Computed values

r2SCAN + transition-state theory with r2SCAN vibrations gives a Hf self-interstitial (Hf_{i}) in HfAl [Cmcm, no. 63] (remark: this method missed its lab check on diffusion in compounds; its lowest form is Hf on Al's site plus Al interstitial; a lower path may exist) a lg D of the migrating defect in the [010] direction (b axis), D in cm² s⁻¹, 300 °C of -18.3.

PBEsol + transition-state theory with r2SCAN vibrations gives the Al adatom on the Al-terminated D0_22 Al3Ti(001) surface (non-reconstructed surface, lowest-γ termination) (remark: the same calculation in r2SCAN missed its lab check on pure metals' adatoms) a common logarithm of the diffusion coefficient of the individual defect in cm²/s at 300 °C of -8.4, a log10 of the surface diffusion coefficient for mass transport times layer thickness, δD_s in cm³/s, at 100 °C for the stoichiometric crystal of -27.5, a log10 of the surface diffusion coefficient for mass transport times layer thickness, δD_s in cm³/s, at 300 °C for the stoichiometric crystal of -21.4 and a log10 of the surface diffusion coefficient for mass transport times layer thickness, δD_s in cm³/s, at 400 °C for the stoichiometric crystal of -19.7.